Computed values

Q: What does LAK on r2SCAN geometries give for a Ga atom (bonded to 4 O at 1.85 to 1.88 Å) in In-Ga-O in the amorphous phase (In:Ga at. ratio 1:5) (non-defective cell, melt-quench realization 2) (remark: such values missed their lab check; a learned potential made the glass)?
A: The C_Q(⁷¹Ga) is 13.1 MHz.

Task: estimate the transition-state theory on RPBE//r2SCAN+rVV10 result for the reaction N-HfCl(NH2)2* + NH3 → N-Hf(NH2)3* + HCl (co-reactant's ligand exchange; following N-H* + HfCl4 → N-HfCl3* + HCl and then N-HfCl3* + NH3 → N-HfCl2(NH2)* + HCl and then N-HfCl2(NH2)* + NH3 → N-HfCl(NH2)2* + HCl; the grafted Hf is bonded to one N and three NH2 of the surface) on β-Si3N4(0001) with 6.0 NH2 and 6.0 NH per nm² (1.50 nm² cell) (remark: r2SCAN+rVV10 missed its lab check on barriers; the products lie above the transition state).
Answer: lg(r/s⁻¹) per free surface site, gas → TS, 1 Torr, 100 °C -10.6, lg(r/s⁻¹) per free surface site, gas → TS, 1 Torr, 200 °C -7.9, lg(r/s⁻¹) per free surface site, gas → TS, 1 Torr, 300 °C -6.1, lg(r/s⁻¹) per free surface site, gas → TS, 1 Torr, 400 °C -4.8 and common logarithm of the rate constant in s⁻¹ for the adsorbed reactant to cross the barrier at 100 °C -2.4

Task: estimate the rev-vdW-DF2 result for *SiHOCH(CH2N(CH3)2)(CH3) → *SiOCH(CH2N(CH3)2)(CH3) + *H over Cu(111) (remark: not checked against measurements).
Answer: reaction energy with each species adsorbed separately 0.16 eV

Task: estimate the r2SCAN-D4//ωB97X-D3(BJ) result for the gas-phase insertion AlH(CH3)2 + SiH2 → AlH(SiH2CH3)(CH3).
Answer: ΔH_rxn at 298 K -239.9 kJ mol⁻¹

Q: What does r²SCAN give for oxygen vacancy in amorphous In2O3 (structure 4, 180 atoms per cell, E_F = E_C, μ = ½E(O2)) (remark: a learned potential made the glass; not checked against measurements; corrected for the glass's own relaxation; the neutral vacancy may ionise in a larger cell)?
A: The E_form (q = 0, most stable site) is 2.51 eV.

Task: estimate the B2GP-PLYP-D3(BJ)//ωB97X-D3(BJ) result for gaseous IrF2(NH2) (name: amidodifluoroiridium) (remark: not checked against measurements).
Answer: vertical electron affinity EA_v 0.88 eV, EA (adiabatic) 1.94 eV and vertical detachment energy of the anion 2.64 eV

Q: What does harmonic transition-state theory on rev-vdW-DF2 give for the elementary step CoH(PF3)4* + H* → Co(PF3)4* + H2* on Al/Co-terminated CoAl(110) (remark: this method missed its lab check on barriers; only an estimate, as no saddle converged)?
A: The log10 of the forward reaction rate per site in s⁻¹ at unit coverages and 200 °C is 5.6, the log10 of the forward reaction rate per site in s⁻¹ at unit coverages and 300 °C is 6.8, the log10 of the forward reaction rate per site in s⁻¹ at unit coverages and 400 °C is 7.7 and the log10 of the reverse rate coefficient in s⁻¹ per surface site at 300 °C, for unit coverages of the reacting species is 2.6.

Task: estimate the r2SCAN-D4//ωB97X-D3(BJ) result for the unimolecular decomposition of GeFBr3(g) to GeBr3(g) and F(g) (remark: not checked against measurements).
Answer: BDE at 0 K 4.84 eV

Task: estimate the r2SCAN+rVV10//PBE0-D3(BJ) result for the gas-phase reaction SiCl3N(C(CH3)(NCH(CH3)2))(CH(CH3)2) → CH3CH(CH3)NC(CH3)NC(CH3)CH3 + SiHCl3 (remark: the same calculation in ωB97M-V missed its lab check on main-group barriers).
Answer: ΔH‡_298 (single step) 197.9 kJ mol⁻¹

Task: estimate the r²SCAN result for a Ga atom (with a share of the trapped electrons; neighbours O at 1.87, 1.94 and 2.11 Å; nearest metal Zn at 2.33 Å; 1.09 Å from the defect) at an O vacancy holding one H (charge -1; as H on metal; the missing O was bonded to 2 In and 1 Zn; nearest metals Ga at 1.1 Å, Zn at 1.8 Å, Zn at 2.0 Å, In at 3.3 Å and Zn at 3.4 Å) in amorphous In-Ga-Zn oxide (In:Ga:Zn = 3:1:1) (remark: such values missed their lab check; a learned potential made the glass; it may ionize in a larger cell; metals trap two of the electrons, and in HSE06 such forms are almost never as stable as charge +1; the sign means little, as η is near 1).
Answer: C_Q(⁷¹Ga) 35.6 MHz and EFG asymmetry parameter η 0.95

Task: estimate the PBE0-D3(BJ) on r2SCAN+rVV10 geometries result for the reaction Si-H + HCl → Si-Cl + H2 of one molecule with one Si-H bond in hydrogenated amorphous silicon carbonitride (SiCN:H) with 39% H (modelled as Si36N22C28H54) (at one 1.5 Å bond picked for a low transition state, with the attacked Si bonded to 1 H, 2 N and 1 C, and the leaving H to 1 Si) (remark: the glass is a bond-switching model).
Answer: calculated Γ-point band gap of the cell before the molecule is introduced 5.46 eV, calculated Γ-point band gap of the supercell in the pre-reaction complex 5.48 eV, calculated zone-centre energy gap of the cell at the reaction's saddle point 5.48 eV and calculated Γ-point band gap of the product supercell 5.46 eV

Task: estimate the HSE result for an Al atom (bonded to 5 O at 1.81 to 1.94 Å; 5.9 Å into the amorphous Al2O3 from the interface at the C face (000-1) of 4H-SiC) in a stack of Al2O3 on (0001)-oriented SiC (4H polytype) (remark: one small model of the interface).
Answer: IAO-derived net atomic charge q(Al) in the ground state 1.34 e

Q: What does HSE give for one H sitting in an O vacancy of amorphous In-Zn oxide having In:Zn = 1:1 (remark: a learned potential made the glass; not checked against measurements; the RPA puts such levels lower in energy; leaves out sites that trap nothing; some of its traps are shallow in r2SCAN, and may ionise in a larger cell)?
A: The standard deviation among sites of the thermodynamic charge transition level (+1/-1) is 0.36 eV and the standard deviation over sites of the transition level ε(+1/-1), including any exothermic hop at each charge is 0.25 eV.

Task: estimate the PBE0-D3(BJ)/SMD//B3LYP-D4 with no outer waters and a literature proton hydration energy result for the aqueous half-reaction [MoO2(OH)2(H2O)] + e⁻ ⇌ [MoO(OH)4]⁻ (remark: the same calculation in ωB97M-V/SMD missed its lab check; the method's mean absolute error on like measurements is 0.38 V).
Answer: standard electrode potential vs SHE -0.18 V

Q: What does rev-vdW-DF2 give for CH3CH(CH3)NH adsorbed on the Ni/Si termination of NiSi(111)?
A: The shortest N–Si bond length between adsorbate and surface is 1.76 Å, the longest carbon-carbon bond length in the adsorbate is 1.53 Å and the d_C–N of the adsorbed species is 1.48 Å.

Task: estimate the RPBE on rescaled rev-vdW-DF2 geometries result for Zn in place of one Si atom 3.2 Å below the Si-terminated Mo3Si(110) surface (remark: the same calculation in rev-vdW-DF2 missed its lab check on pure metals).
Answer: substitution energy of Zn for Si relative to bulk Zn and bulk Si 1.16 eV

Task: estimate the LAK on r2SCAN geometries result for a Ga atom (bonded to 5 O at 1.86 to 2.27 Å) in amorphous InGaZnO4 (defect-free, quenched sample 8) (remark: such values missed their lab check; a learned potential made the glass).
Answer: C_Q(⁷¹Ga) -19.5 MHz

Q: What does CCSD(T)//ωB97X-D3(BJ) give for the gas-phase dissociation CHClI → CHCl + I (remark: not checked against measurements; a ground state's spin is unsure; spin-contaminated)?
A: The BDE at 0 K is 2.32 eV.

Q: What does r²SCAN give for Ta3B2 in P4/mbm (remark: not checked against measurements)?
A: The e-ph coupling constant is 0.207, the transport electron-phonon coupling constant λ_tr along a is 0.216, the transport electron-phonon coupling constant λ_tr along c is 0.208 and the logarithmic average phonon frequency ω_log is 26.6 meV.

Q: What does r2SCAN-D4//ωB97X-D3(BJ) give for the gas-phase protolysis Mo(CH2CHCH2)Cp(CO)2 + HCl → MoCpCl(CO)2 + CH3CHCH2 (remark: the same calculation in ωB97M-V missed its lab check on activation energies)?
A: The relative enthalpy ΔH of the singlet TS in step 2 of 2 at 298 K (separated reactants as zero) is 89.5 kJ mol⁻¹.

Q: What does ωB97M-V without VV10//ωB97X-D3(BJ) give for gaseous HfHF2 (name: difluorohydridohafnium)?
A: The net dipole moment is 0.22 D.

Task: estimate the r2SCAN+rVV10 result for a t-HfO2 (101) slab in vacuum (P42/nmc, 6 cation layers) (indexed on a 3.6 × 3.6 × 5.2 Å cell, bare, doped with 1 La for Hf and 1 F for O per 45 Å² cell, dopants in the middle layers) (remark: not checked against measurements; the doped film is only metastable; the k-mesh can miss a band edge).
Answer: ionisation potential referenced to the higher of the two faces' vacuum levels 7.31 eV, ionization energy of the surface with the lower vacuum level 7.02 eV, depth of the conduction band minimum below the higher of the two surface vacuum levels 2.82 eV, E_vac − E_CBM on the side where the vacuum level is lower 2.53 eV and calculated E_gap (counting any surface states) 4.5 eV

Task: estimate the r2SCAN-D4//ωB97X-D3(BJ) result for gaseous IrOCl4⁻ (triplet, anion of: tetrachlorooxoiridium) (remark: the singlet is spin-contaminated, so the true gap is probably about twice this).
Answer: singlet–triplet splitting ΔE_ST (singlet minus triplet, no ZPE) 0.27 eV

Q: What does transition-state theory with Eckart tunneling on ωB97M-V//ωB97X-D3(BJ) give for the gas-phase protolysis ScCp3 + HI → ScCp2I + CpH (remark: this method missed its lab check on rates)?
A: The log10(k_∞/cm³ molecule⁻¹ s⁻¹) at 100 °C is -16.0, the log10(k_∞/cm³ molecule⁻¹ s⁻¹) at 200 °C is -15.5, the log10(k_∞/cm³ molecule⁻¹ s⁻¹) at 300 °C is -15.1 and the log10(k_∞/cm³ molecule⁻¹ s⁻¹) at 400 °C is -14.8.